DFT results

When interstitial Mo in a-SiCN:H with 21 at.% H (defect charge +1, energetically preferred site of each cell, arithmetic mean over cells) is calculated with DFT (r2SCAN) (remark: this method missed its lab check; the glass is a bond-switching model; the guest binds to a flaw of the glass in some cells), the distance from Mo to its nearest atom is 1.86 Å.